First-principles data

With DFT-PBE, we obtain for Cu2ZrHfSi4 in P4mm, No. 99 (remark: doubtful) a density of states within about 0.4 eV of the Fermi level of 0.347 states/eV per atom.
Calculations on Cd3SSe2 in P-3m1 with DFT-PBEsol yield a density of states within about 0.4 eV of the Fermi level of 0.154 states/eV per atom.
With PBE+D3(BJ), we obtain for substitutional bismuth on the niobium site (Bi_Nb) in 1T-NbSe2 (11.1% Bi-doped) (remark: doubtful: a reported test of magnetic order or of stability may not show what is said of it) a density of states within about 0.4 eV of the Fermi level of 0.419 states/eV per atom.
With RPBE, we obtain for a substitutional aluminum atom (Al_Co) in beta-Co (site fraction 1/27) a density of states within about 0.4 eV of the Fermi level of 1.090 states/eV per atom, a spin polarisation near the Fermi level of -59.83 %, a net spin moment of the cell of 39.99 μB and a largest spin moment on one atom of 1.639 μB.